1. amorphous HfO2 with 6.7 OH per nm², N atom (in a molecule with no bond to the surface; bonded to H and 2 C) of intact adsorbed pyrrole, coverage 0.84 per nm²: r²SCAN ΔSCF on r²SCAN+rVV10 geometries (remark: not checked against measurements; one small patch, and a learned potential made the glass) core-level N 1s binding-energy shift (relative to N bonded to H and 2 C in gaseous pyrrole) -0.94 eV, initial-state part of the N 1s shift (relative to N bonded to H and 2 C in gaseous pyrrole) 0.32 eV, final-state (screening) part of the N 1s shift (relative to N bonded to H and 2 C in gaseous pyrrole) -1.26 eV
2. bare β-Si3N4(0001), N atom (bonded to 2 C and Zr) of intact adsorbed Zr(NEtMe)4, coverage 0.67 per nm²: PBEsol ΔSCF on r²SCAN+rVV10 geometries (remark: not checked against measurements; the surface is metastable, as it has a lower form; partly dissociated, with a bond stretched by over 18%) N 1s binding energy shift relative to N bonded to 2 C and Zr in gas-phase TEMAZ 0.67 eV